Computed values

When a Zn atom (bonded to 4 O at 1.88 to 2.36 Å) in amorphous InGaZnO$_{4}$ cooled from the melt at 3 K/ps (undefected host, quenched structure no. 3) is calculated with HSE06 on r2SCAN geometries (remark: such values missed their lab check; a learned potential made the glass), the QCC C_Q for Zn-67 is 39.9 MHz.